{"compound": "CrB-type ThPt", "method": "r2SCAN+rVV10", "formation energy per atom [eV atom⁻¹]": -1.27}
{"compound": "Li2PbBi", "space_group": "I4/mmm", "system": "no spin", "method": "r2SCAN+rVV10", "formation energy per atom [eV atom⁻¹]": -0.37}
{"compound": "Cs2BiF5", "space_group": "P4/mmm", "method": "r2SCAN+rVV10", "formation energy per atom [eV atom⁻¹]": -2.77}
{"compound": "BaF2", "space_group": "P-3m1, No. 164", "method": "r2SCAN+rVV10", "formation energy per atom [eV atom⁻¹]": -3.99, "expt.": "BaF2 (fluorite type, Fm-3m): formation enthalpy -287 kcal/mol (298 K)"}